Computed values

According to PBEsol ΔSCF on r2SCAN geometries, the complex formed by an O substitutional on N and a Si substitutional on B in boron nitride (BN) (space group No. 216) (charge 0, atom: Si with 1 O at 1.68 Å, 3 N at 1.73 to 1.91 Å and 1 B at 2.05 Å, part of the defect) (remark: such values missed their lab check; the frozen core may make Si's shifts 10 to 20% too large) has a Si 2p core-level binding energy shift relative to substitutional Si on the B site in charge state +1 of -1.70 eV.
According to r2SCAN ΔSCF on HSE06 geometries, a Si atom (bonded to 3 O at 1.62 to 1.66 Å and 1 Si at 2.49 Å; 1.5 Å from the defect's centre; 0.5 Å into the amorphous SiO2 from the SiO2/Hf0.5Zr0.5O2 interface nearest the channel's lower face) at an O vacancy (charge 0; 1.7 Å into the amorphous SiO2 from the SiO2/Hf0.5Zr0.5O2 interface nearest the channel's lower face) in a stack of Hf0.5Zr0.5O2/SiO2 on Si(001) (remark: atoms' shifts narrowly missed their lab check; one small model of the interface; a final state kept from drawing electrons into an empty level; the frozen core made Si's shifts 12% too large in test molecules; includes this model's interface dipole) has a ΔE<sub>B</sub>(Si 2p) referenced to the mean E<sub>B</sub> inside the Si without the defect of 3.05 eV.
At the r2SCAN ΔSCF on HSE06 geometries level, a Si atom (bonded to 4 O at 1.58 to 1.81 Å; 3.9 Å from the defect's centre; 3.0 Å into the amorphous SiO2 from the interface) at an O vacancy (charge +1; spin moment 1 μB; 4.6 Å into the amorphous SiO2 from the interface) in a stack of SiO2 on 4H-SiC(1-100) (remark: atoms' shifts narrowly missed their lab check; one small model of the interface; the mean of any spin-split line; atoms move off their sites; the frozen core made Si's shifts 12% too large in test molecules; includes this model's interface dipole; not converged with the cell's size) shows an E<sub>B</sub>(Si 2p) − ⟨E<sub>B</sub>⟩(Si 2p inside defect-free 4H-SiC) of 3.59 eV.
At the PBEsol ΔSCF on HSE06 geometries level, a Si atom (bonded to 1 H at 1.47 Å, 2 Si at 2.34 to 2.35 Å and 1 Ge at 2.39 Å; bonded to the added H; 4.6 Å into the Si0.75Ge0.25 from the Si0.75Ge0.25/SiO2 interface at the channel's upper face) at a Si vacancy with added 3 H (charge -1; 3.2 Å into the Si0.75Ge0.25 from the Si0.75Ge0.25/SiO2 interface at the channel's upper face) in a stack of HfO<sub>2</sub>/SiO<sub>2</sub> on strained Si<sub>0.75</sub>Ge<sub>0.25</sub>(001) with the in-plane lattice constant of Si (remark: atoms' shifts narrowly missed their lab check; one small model of the interface; the alloy is an ordered stand-in; the frozen core made Si's shifts 12% too large in test molecules) shows a Si 2p XPS chemical shift relative to the average binding energy inside defect-free Si<sub>0.75</sub>Ge<sub>0.25</sub> of -0.29 eV, an initial-state (IS) core-level shift ΔE<sub>IS</sub> of Si 2p, with the mean binding energy inside the defect-free Si<sub>0.75</sub>Ge<sub>0.25</sub> taken as zero of -0.46 eV and a final-state shift ΔE<sub>fin</sub>(Si 2p) relative to the defect-free Si<sub>0.75</sub>Ge<sub>0.25</sub> interior mean of 0.17 eV.
According to r2SCAN ΔSCF on HSE06 geometries, a Si atom (bonded to 4 O at 1.60 to 1.75 Å; 2.7 Å from the defect's centre; 2.7 Å into the amorphous SiO2 from the interface) at an O vacancy (charge +2; 4.3 Å into the amorphous SiO2 from the interface) in a stack of SiO2 on GaN(1-100) (remark: atoms' shifts narrowly missed their lab check; one small model of the interface; the frozen core made Si's shifts 12% too large in test molecules) has a Si 2p chemical shift relative to the same atom in the absence of the defect of 1.58 eV.
According to r2SCAN ΔSCF on HSE06 geometries, a Si atom (bonded to 3 O at 1.59 to 1.89 Å and 1 Si at 2.35 Å; 3.3 Å from the defect's centre; 0.6 Å into the amorphous SiO2 from the interface) at a Si dangling bond (backed by three O) (charge +1; 1.0 Å into the amorphous SiO2 from the interface) in a stack of SiO2 on Si(111) (model 2) (remark: atoms' shifts narrowly missed their lab check; one small model of the interface; a final state kept from drawing electrons into an empty level; the frozen core made Si's shifts 12% too large in test molecules) has a Si 2p chemical shift relative to the same atom in the absence of the defect of 1.15 eV.
According to HSE06 ΔSCF on r2SCAN geometries, interstitial Pt in 4H-SiC (space group P63mc) (4H polytype, charge -2, atom: Si with 2 C at 1.83 to 1.87 Å, 1 Pt at 2.15 Å and 3 Si at 2.42 to 2.59 Å, 2.1 Å from the defect) (remark: such values missed their lab check; the frozen core may make Si's shifts 10 to 20% too large) has a Si 2p BE shift referenced to the same crystallographic site in the pristine host of -2.38 eV and a Si 2p core-level binding energy shift relative to the average over Si sites in the perfect crystal of -2.40 eV.
According to r2SCAN ΔSCF on HSE06 geometries, a Si atom (bonded to 4 O at 1.58 to 1.69 Å; 3.2 Å from the defect's centre; 1.0 Å into the amorphous SiO2 from the interface) at an O vacancy with added Cl (charge +3; 0.5 Å into the amorphous SiO2 from the interface) in a stack of orthorhombic Hf<sub>0.5</sub>Zr<sub>0.5</sub>O<sub>2</sub>(100) slab supported on non-crystalline SiO<sub>2</sub> (remark: atoms' shifts narrowly missed their lab check; one small model of the interface; the alloy is an ordered stand-in; the frozen core made Si's shifts 12% too large in test molecules) has a Si 2p chemical shift relative to the same atom in the absence of the defect of 1.17 eV.
According to r2SCAN ΔSCF on HSE06 geometries, a Si atom (bonded to 5 O at 1.66 to 1.80 Å; 2.6 Å from the defect's centre; 0.5 Å into the amorphous SiO2 from the interface) at an O vacancy (charge +2; 2.0 Å into the amorphous SiO2 from the interface) in a stack of interface model of monoclinic HfO<sub>2</sub>(001) on a-SiO<sub>2</sub> (remark: atoms' shifts narrowly missed their lab check; one small model of the interface; atoms move off their sites; the frozen core made Si's shifts 12% too large in test molecules) has a Si 2p core-level shift with respect to the mean binding energy in the interior of a-SiO<sub>2</sub> without the defect of 0.02 eV.
At the r2SCAN ΔSCF on HSE06 geometries level, a Si atom (bonded to 1 O at 1.64 Å and 3 Si at 2.36 to 2.48 Å; 2.5 Å from the defect's centre; 1.1 Å into the Si from the interface) at a regular Si-Si bond with added F (charge -1; 1.0 Å into the Si from the interface) in a stack of Si(001)–Si<sub>4</sub>O<sub>5</sub>N<sub>2</sub> interface (remark: atoms' shifts narrowly missed their lab check; one small model of the interface; atoms move off their sites; a bond of the stack has broken; the frozen core made Si's shifts 12% too large in test molecules) shows a ΔE<sub>B</sub>(Si 2p) referenced to the mean E<sub>B</sub> inside the Si without the defect of 0.52 eV.
At the HSE06 ΔSCF level, a Si atom (bonded to 3 N at 1.74 to 1.82 Å and 1 Si at 2.44 Å; 1.8 Å from the defect's centre; 4.6 Å into the amorphous Si3N4 from the interface at the metal face (0001) of Al0.25Ga0.75N) at an N vacancy (charge +1; 5.3 Å into the amorphous Si3N4 from the interface at the N face (000-1) of Al0.25Ga0.75N) in a stack of Si3N4 on the polar faces of Al0.25Ga0.75N (remark: atoms' shifts narrowly missed their lab check; one small model of the interface; includes a wider rearrangement of the stack; the frozen core made Si's shifts 12% too large in test molecules) shows a Si 2p core-level shift with respect to the mean binding energy in the interior of a-Si<sub>3</sub>N<sub>4</sub> without the defect of -0.72 eV.
At the r2SCAN ΔSCF on HSE06 geometries level, a Si atom (bonded to 3 O at 1.60 to 1.61 Å and 1 N at 1.73 Å; bonded to the added O; 0.8 Å into the amorphous SiO2 from the interface) at an N dangling bond (backed by two Si) with O in place of the N (charge 0; 0.1 Å into the amorphous SiO2 from the interface) in a stack of nitrided SiO2 on Si0.75Ge0.25(110) strained to Si (remark: atoms' shifts narrowly missed their lab check; one small model of the interface; the frozen core made Si's shifts 12% too large in test molecules; includes this model's interface dipole) shows a Si 2p XPS chemical shift relative to the average binding energy inside defect-free Si<sub>0.75</sub>Ge<sub>0.25</sub> of 2.91 eV.
At the HSE06 ΔSCF level, a Si atom (bonded to 3 O at 1.63 to 1.67 Å and 1 Si at 2.48 Å; 1.3 Å from the defect's centre; 5.3 Å into the amorphous SiO2 from the other interface) at an O vacancy (charge 0; 5.1 Å into the amorphous SiO2 from the interface) in a stack of Si<sub>3</sub>N<sub>4</sub> with an overlayer of SiO<sub>2</sub> (remark: atoms' shifts narrowly missed their lab check; one small model of the interface; the frozen core made Si's shifts 12% too large in test molecules) shows a Si 2p chemical shift relative to the same atom in the absence of the defect of -0.58 eV.
According to HSE06 ΔSCF, a Si atom (bonded to 1 H at 1.47 Å, 1 O at 1.66 Å and 2 N at 1.70 to 1.71 Å; 2.1 Å from the defect's centre; 3.5 Å into the amorphous Si2N2O from the interface) at an N vacancy (charge 0; spin moment 1 μB; 2.7 Å into the amorphous Si2N2O from the interface) in a stack of Si(001)–Si<sub>2</sub>N<sub>2</sub>O interface (remark: atoms' shifts narrowly missed their lab check; one small model of the interface; the mean of any spin-split line; atoms move off their sites; the frozen core made Si's shifts 12% too large in test molecules; includes this model's interface dipole) has a ΔE<sub>B</sub>(Si 2p) referenced to the mean E<sub>B</sub> inside the Si without the defect of 2.44 eV.
According to r2SCAN ΔSCF on HSE06 geometries, a Si atom (bonded to 1 F at 1.58 Å and 3 O at 1.62 to 1.64 Å; bonded to the added F; 0.9 Å into the amorphous SiO2 from the interface) at an O vacancy with added 2 F (charge 0; at the interface) in a stack of model 2 of an amorphous SiO<sub>2</sub> film on amorphous InGaZnO<sub>4</sub> (remark: atoms' shifts narrowly missed their lab check; one small model of the interface; the frozen core made Si's shifts 12% too large in test molecules) has a Si 2p core-level shift with respect to the mean binding energy in the interior of a-SiO<sub>2</sub> without the defect of 0.36 eV.
According to r2SCAN ΔSCF on HSE06 geometries, a Si atom (bonded to 3 Si at 2.35 to 2.39 Å; 2.1 Å from the defect's centre; 0.7 Å into the Si0.5Ge0.5 from the interface) at a Si vacancy (charge -1; spin moment 1 μB; 2.1 Å into the Si0.5Ge0.5 from the interface) in a stack of coherently strained Si<sub>0.5</sub>Ge<sub>0.5</sub> on (001) silicon (remark: atoms' shifts narrowly missed their lab check; one small model of the interface; the mean of any spin-split line; includes a move of the unpaired electrons, which photoemission may not show; the frozen core made Si's shifts 12% too large in test molecules) has a Si 2p chemical shift relative to the same atom in the absence of the defect of -0.83 eV.